DFT results

InGa$_{3}$Al$_{4}$P$_{8}$ [R3m], $\mathrm{Ga_{Al}}$ (q = 0) defect (site 2 of 4), simulation box of 48 atoms / GW (G₀W₀@PBEsol) / computed maximum gap around the Fermi energy 1.572 eV / computed highest occupied to lowest unoccupied eigenvalue gap 1.572 eV
Mg$_{4}$Au$_{3}$Ga(110) surface [P4/mmm], 11.6 Å thick film / r²SCAN+SOC (remark: doubtful: it includes the strain energy of another functional's geometry) / E$_{surf}$ 0.8 J m-2